Computed values

monoclinic KNaLi2Ti2Cr2Se8 (No. 12) was studied in WC (remark: doubtful: it includes the strain energy of another functional's geometry), where its mixing energy relative to NaLiTiCrSe4 and KLiTiCrSe4 in the P2/m structure equals 4.386 meV/atom.